{"compound": "VZn3Cu2", "space_group": "P4/mmm, no. 123", "method": "HSE06", "density of states within about 0.2 eV of the Fermi level [states/eV per atom]": 0.296}
{"compound": "LaCN2Cl", "space_group": "P21/m, no. 11", "method": "PBEsol", "remark": "without LO-TO splitting", "highest zone-center phonon [cm-1]": 2043}